Calculated properties

PBEsol predicts that ordered Fe-for-Mo substitution (1 per 16 Mo sites) in molybdenum (Im-3m) (neutral Mo15Fe cell of symmetry Pm-3m, in tension along [100], other stresses relaxed) has a true tensile stress at 1% strain of 3.63 GPa, a true tensile stress at 2.5% strain of 8.64 GPa, a true tensile stress at 5% strain of 15.9 GPa, a true tensile stress at 7.5% strain of 21.6 GPa, a true tensile stress at 10% strain of 25.5 GPa and a true tensile stress at 11.2% strain of 26.4 GPa.
r2SCAN gives cadmium(II) telluride (F-43m) (in uniaxial strain normal to (100), lateral lattice held) a true tensile stress at 1.2% strain of 0.61 GPa, a true tensile stress at 3% strain of 1.50 GPa, a true tensile stress at 6% strain of 2.89 GPa, a true tensile stress at 9% strain of 4.17 GPa, a true tensile stress at 12% strain of 5.34 GPa and a true tensile stress at 15% strain of 6.41 GPa.
PBEsol gives the titanium aluminum nitride Ti₂AlN (P6₃/mmc) (MAX-phase structure, in tension along [2-1-10], other stresses relaxed) a true tensile stress at 15% strain of 27.5 GPa and a true tensile stress at 17.5% strain of 30.2 GPa.
RPBE gives zirconium oxide (P4₂/nmc) (tetragonal structure, in tension along [110], other stresses relaxed) (remark: past the first instability in r2SCAN) a true tensile stress at 5% strain of 16.8 GPa, a true tensile stress at 7.5% strain of 24.4 GPa, a true tensile stress at 10% strain of 31.3 GPa, a true tensile stress at 12.5% strain of 37.6 GPa, a true tensile stress at 15% strain of 43.4 GPa and a true tensile stress at 17.5% strain of 48.6 GPa.
PBEsol predicts that potassium tantalum oxide (Pm-3m) (cubic perovskite structure, in tension along [110], other stresses relaxed) (remark: past the first instability in r2SCAN) has a true tensile stress at 15% strain of 36.9 GPa, a true tensile stress at 17.5% strain of 41.7 GPa, a true tensile stress at 20% strain of 45.9 GPa, a true tensile stress at 22.5% strain of 49.5 GPa, a true tensile stress at 25% strain of 52.6 GPa and a true tensile stress at 27.5% strain of 55.0 GPa.
r2SCAN predicts that hafnium diboride (P6/mmm) (AlB2-type structure, in tension along [10-10], other stresses relaxed) has a true tensile stress at 1% strain of 5.70 GPa, a true tensile stress at 2.5% strain of 13.6 GPa, a true tensile stress at 5% strain of 24.6 GPa, a true tensile stress at 7.5% strain of 31.7 GPa, a true tensile stress at 10% strain of 35.2 GPa and a true tensile stress at 11.3% strain of 35.4 GPa.